First-principles data

Heusler ScPd2Sn [Fm-3m] | HSE06 | density of states within about 0.2 eV of the Fermi energy 0.359 states/eV per atom | ⟨v$_{F}$⟩ 6.653 10⁵ m/s
TiMo2Nb3C3 [R3] | PBEsol | elastic tensor component C$_{33}$ 440.2 GPa | elastic tensor component C$_{44}$ 79.72 GPa | Voigt-Reuss-Hill Poisson ratio ν$_{VRH}$ 0.293 | speed of sound (longitudinal, polycrystalline) 7.062 km s⁻¹ | transverse wave speed c$_{T}$ in a polycrystalline solid 3.819 km s⁻¹ | elastic Debye temperature θ$_{D}$ 538.9 K
In2IBr [P-1] | rVV10 | ΔE$_{f}$ -0.68 eV atom⁻¹
Al$_{3}$BP$_{3}$As [Pmm2, #25] | PBEsol | lowest zone-center optical phonon frequency (negative if imaginary) 85.58 cm^-1
KAuC$_{2}$ [P4$_{2}$/mmc, #131] | optB88-vdW | atomic volume 24.7 Å³ per atom
LaAg2Al3 [P6/mmm] | PET-OMAD-S (machine-learned potential) | G$_{VRH}$ 45.83 GPa | Young's modulus (Voigt–Reuss–Hill average) 116.0 GPa | elastic tensor component C$_{11}$ 138.5 GPa | elastic tensor component C$_{12}$ 51.89 GPa | elastic tensor component C$_{13}$ 47.89 GPa | elastic tensor component C$_{33}$ 171.0 GPa
RbKNaRhH6 [P3m1] | LDA (remark: doubtful: it includes the strain energy of another functional's geometry) | ΔE$_{f}$ -0.45 eV atom⁻¹
B$_{3}$NP$_{2}$ [Imm2, #44], +3% uniaxial strain along [010] | PET-MAD-S 1.6 (machine-learned potential) | atomic volume 9.9 Å³ per atom